Formula; Symmetry; Case; Functional; Strain energy [meV/atom]; Uniaxial stress (+ tensile, − compressive) [GPa]
Cd3 Mg2 O6 Zn1; P2/m, No. 10; -0.5% strain applied along the [010] axis; SevenNet-l3i5 (machine-learned potential); 0.137; -0.727